First-principles data

## As3 Ga1 O9 (space group #9)
HSE06 results
theoretical least direct gap: 4.62 eV
theoretical band gap with spin-orbit coupling: 4.62 eV

## II-Ni4Nb2O9
HSE06 results
theoretical least direct gap: 3.97 eV